Q: What does RPBE//rev-vdW-DF2 give for the reaction Ru(C2H5)Cp(CO)2* → Ru(cyclo[CCHCHCHCH])(C2H5)(CO)2* + H* on Ru(0001) precovered with 3.8 NH per nm² (A = 1.59 nm²) (remark: the barrier may be too high, as the path starts above the reactants' lowest state; the reactant is unbound in this method, so this means little)?
A: The activation barrier relative to the adsorbed reactant is 0.57 eV.